cubic LaAgZn2 in F-43m was studied in MS-B86bl, where its formation energy equals -0.23 eV per atom.

Re3S5Te in Cm was studied in rVV10, where its formation energy equals -0.30 eV per atom.

orthorhombic ZrNbNiSi3 in Amm2 was studied in DFT (PBEsol), where its formation energy equals -0.57 eV per atom.

trigonal ordered Ga0.75Al0.25P0.5Sb0.5 in P3m1 was studied in optPBE-vdW, where its formation energy equals -0.23 eV per atom.

Within optB86b-vdW, tetragonal Zr4AuAg in P4/mmm (remark: doubtful: it includes the strain energy of another functional's geometry) is found to have a formation energy of -0.28 eV per atom.

tetragonal ordered Ga0.25Al0.75As0.5Sb0.5 in P-4m2 was studied in SCAN+rVV10, where its formation energy equals -0.33 eV per atom.

Ti6PdSn in Pm-3 was studied in vdW-DF (remark: doubtful: it includes the strain energy of another functional's geometry), where its formation energy equals -0.25 eV per atom.

orthorhombic HfSn3Zr4N2 in Fmmm was studied in mBEEF, where its formation energy equals -0.44 eV per atom.

Within SCAN, NaBaAgSnTeS3 in P1 (remark: doubtful: it includes the strain energy of another functional's geometry) is found to have a formation energy of -1.06 eV per atom.

cubic Ta6RuCo in Pm-3 was studied in HSE06 hybrid DFT, where its formation energy equals -0.13 eV per atom.

Within MS0, tetragonal La2Zr2O5Te2 in I4/mmm (remark: doubtful: it includes the strain energy of another functional's geometry) is found to have a formation energy of -3.08 eV per atom.

KLiS in P63/mmc was studied in DFT (PBEsol), where its formation energy equals -1.21 eV per atom.

orthorhombic CaAuSi in Pmma was studied in r2SCAN meta-GGA, where its formation energy equals -0.65 eV per atom.

Within TM, rhombohedral MgSc2HfO6 in R-3 is found to have a formation energy of -3.38 eV per atom.

CsSrCO3F in P-6m2 was studied in vdW-DF-cx (remark: doubtful: it includes the strain energy of another functional's geometry), where its formation energy equals -2.62 eV per atom.

Within r2SCAN meta-GGA, tetragonal Rb2AsCl5 in I4mm is found to have a formation energy of -1.56 eV per atom.

rhombohedral La2Te2S in R-3m was studied in r2SCAN+D3(BJ), where its formation energy equals -1.90 eV per atom.

rhombohedral Al6GaSb3As4 in R3m was studied in optB88-vdW (remark: doubtful: it includes the strain energy of another functional's geometry), where its formation energy equals -0.39 eV per atom.

Within DFT-LDA, VWS2Te2 in P3m1 (remark: doubtful: it includes the strain energy of another functional's geometry) is found to have a formation energy of -0.58 eV per atom.

Within DFT (PBEsol), monoclinic BaAgSi2P3 in P21/m is found to have a formation energy of -0.47 eV per atom.

Sr2CuAl in R3m was studied in PET-OMat-S (machine-learned potential), where its formation energy equals -0.14 eV per atom.

Within HSE06 hybrid DFT, Ti2NbCu3 in P-6m2 (remark: doubtful: it includes the strain energy of another functional's geometry) is found to have a formation energy of 0.25 eV per atom.

Within rev-vdW-DF2, rhombohedral InAlNSb in R3m (remark: doubtful: it includes the strain energy of another functional's geometry) is found to have a formation energy of -0.05 eV per atom.

monoclinic SrSnNb2O8 in C2/m was studied in mBEEF, where its formation energy equals -2.79 eV per atom.

Within TM, monoclinic KLaSn2O6 in C2/m is found to have a formation energy of -2.12 eV per atom.

Within HSE06 hybrid DFT, BaSbAsO6 in P312 is found to have a formation energy of -1.85 eV per atom.

rhombohedral ZrSn3S5Se3 in R3m was studied in PBEsol+SOC (remark: doubtful: it includes the strain energy of another functional's geometry), where its formation energy equals -0.61 eV per atom.

Al4CSO3 in Cmc21 was studied in MACE-MPA-0+D3(BJ) (machine-learned potential), where its formation energy equals -2.06 eV per atom.

Within HSE06 hybrid DFT, triclinic CsTlAg2Br3Cl in P1 is found to have a formation energy of -1.02 eV per atom.

Within HSE06 hybrid DFT, tetragonal W4Rh in I4/m (remark: doubtful: it includes the strain energy of another functional's geometry) is found to have a formation energy of 0.18 eV per atom.

orthorhombic Hf2Ti2CN3 in Pmmm was studied in DFT (PBEsol), where its formation energy equals -1.67 eV per atom.

trigonal ordered Ga0.5Al0.5As0.25P0.75 in P3m1 was studied in optPBE-vdW, where its formation energy equals -0.54 eV per atom.